Simulation summary

## mixed-valence perovskite CsAuBr3(1 0 0), 7.6 Å thick
r2SCAN results
electron affinity: 5.05 eV